Simulation summary

r2SCAN-D4//ωB97X-D3(BJ) run on gas-phase dissociation AlMe(CF3) → Al(CF3) + CH3 (remark: not checked against measurements) finished: 0 K bond dissociation energy = 2.00 eV
B2GP-PLYP-D3(BJ)//ωB97X-D3(BJ) run on gas-phase dissociation HfCl3(NEtMe) → HfCl3 + NEtMe (remark: not checked against measurements) finished: 0 K bond dissociation energy = 4.35 eV
r2SCAN-D4//ωB97X-D3(BJ) run on the gas-phase dissociation MoO2Cl2 → MoO2Cl + Cl (remark: not checked against measurements) finished: 0 K bond dissociation energy = 4.38 eV
CCSD(T)//ωB97X-D3(BJ) run on bond breaking in a free ScCl molecule to give neutral Sc and Cl atoms (remark: not checked against measurements; a ground state's spin is unsure) finished: 0 K bond dissociation energy = 4.53 eV